Calculated properties

Compound	Symmetry	System	Method	Remark	Result
Ti solute at the Rh Σ5(310)[001] STGB (fcc)	-	1.09 solute atoms per nm²	r2SCAN	this method missed its lab check	energy change on moving the solute from its most stable bulk Rh site to the most stable segregation site (negative if bound) -0.18 eV
an isolated pair of neutral Rb and La atoms	-	lowest electronic state found, relative to the separate atoms	scalar-relativistic MP2	not checked against measurements	E_int at R = 0.4 Å 5547.2 eV; E_int at R = 0.45 Å 3956.6 eV; E_int at R = 0.5 Å 2929.0 eV; E_int at R = 0.6 Å 1701.3 eV; E_int at R = 0.7 Å 1004.6 eV; E_int at R = 0.8 Å 611.4 eV
VSi₂	P6₂22	(101̄1) facet, outer planes as cut: Si2/Si/VSi/V at depths of 0.0/0.6/1.1/1.7 Å	optB88-vdW//rev-vdW-DF2	not checked against measurements	surface energy σ (at mid-range chemical potentials) 2.08 J m-2
LuNiPb	P6̄2m	r2SCAN structure	r2SCAN + spin-orbit coupling + Boltzmann transport with a constant mean free path	the same calculation in r2SCAN missed its lab check; so anisotropic that a polycrystal's value can lie far from the mean	apparent carrier concentration from the magnitude of the mean Hall coefficient at 295 K 0.596 ×10²² cm⁻³; Hall mobility per nanometre of carrier mean free path (T = 295 K) 4.23 cm²/(V s)
amorphous In-Ga oxide (In:Ga = 3:1)	-	H atom (of a hydroxyl; nearest O at 0.978 and 2.04 Å; its O has In at 2.17 Å (which has 5 O), In at 2.32 Å (6 O), In at 2.37 Å (6 O)) at interstitial H (charge -1; as a hydroxyl; nearest metals In at 2.6 Å, In at 2.7 Å, In at 2.8 Å, In at 2.9 Å and In at 3.1 Å)	r2SCAN	such values missed their lab check, which had only other elements; a learned potential made the glass; it may ionize in a larger cell; metals trap two of the electrons, and in HSE06 such forms are almost never as stable as charge +1	²H QCC (C_Q) 0.261 MHz; asymmetry parameter η of the electric field gradient tensor 0.06
amorphous SiO2 with 4.1 OH per nm²	-	(1,3-cyclohexadiene)(p-cymene)ruthenium adsorbed, 1.45 nm² cell	rev-vdW-DF2//r2SCAN+rVV10	not checked against measurements; one patch of a glass that a learned potential made; the slab has a lower form	ΔE_ads for the molecularly adsorbed state (negative = stable) -1.12 eV
gas-phase reaction Cu(hfac)2(AsH3) → Cu(hfac)2 + AsH3	-	hfac: hexafluoroacetylacetonato	r2SCAN-D4//PBE0-D3(BJ)	this method missed its lab check	BDE_298 21.0 kJ/mol
amorphous In-Ga-Zn oxide (In:Ga:Zn = 4:2:3)	-	In atom (with a share of the trapped electrons; neighbours O at 2.13, 2.23, 2.26, 2.26 and 2.31 Å; nearest metal In at 2.75 Å; 2.09 Å from the defect) at an O vacancy holding one H (charge -1; as H on metal; the missing O was bonded to 3 In; nearest metals In at 1.4 Å, In at 2.1 Å, In at 2.3 Å, Zn at 2.9 Å and Zn at 3.3 Å)	r2SCAN	not checked against measurements; a learned potential made the glass; it may ionize in a larger cell; metals trap two of the electrons, and in HSE06 such forms are almost never as stable as charge +1; without the cell's charged background, about 0.2 eV higher per unit of positive charge; with the core hole its sign may differ	ΔEB(In 1s, initial state) with respect to the pristine-film In average -0.23 eV; defect-induced initial-state shift in the In 1s binding energy of the same atom 0.20 eV